Simulation summary

When a two-dimensional (2D) nanosheet of Hf₂Zr₂S₄Te₃Se is calculated with AM05 (remark: doubtful: it includes the strain energy of another functional's geometry), the enthalpy of mixing from the two-dimensional end members HfZrS₂Se₂ and HfZrS₂Te₂ of the same structure type is 2.775 meV/atom.